Simulation summary

[RPBE-D3//r2SCAN+rVV10] GaMe3 adsorbed on Ge(100)-(2×1), with one SH and one H on each dimer, and every SH on the same side of the row, coverage 0.78 per nm², reacted: split into GaC2H7S (with SH from the surface, unbound) and CH3 (on Ge), 1 Ga-C bond opened (remark: not checked against measurements; other products may be lower): reactive adsorption energy from the gas (negative if exothermic) = -0.87 eV